Computed values

1. wurtzite GaN (P63mc), interstitial Mo, net spin 2 μB at charge +2 and 1 μB at charge +1: HISS + one-dimensional multiphonon theory with HSE06 coupling (remark: the carrier changes its orbital on the way; near or past the s-wave limit, so it only shows fast capture; such values missed their lab check badly, and real capture can be far faster) σn (direct multiphonon, 300 K, q = +2) 2.2e-14 cm²
2. baddeleyite-type hafnium oxide, nearest-neighbor La_{Hf}–Hᵢ pair, N↑ − N↓ equivalent to 2 μB at q = +2 and 1 μB at q = +1: DD-r²SCAN + one-dimensional multiphonon theory with HSE06 coupling (remark: the same atoms are lower as another defect; the host also self-traps holes; from an extrapolated curve; such values missed their lab check badly, and real capture can be far faster) hole trapping cross-section at 300 K, direct multiphonon mechanism, trap charge +1 before capture 6.6e-17 cm²